Computed values

Compound & Symmetry & System & Functional & Bulk modulus [GPa] \\
\hline
rhombohedral CdGeCl6 & R-3, no. 148 & at the lattice parameters of CdSnCl6 & HSE06 & 16 \\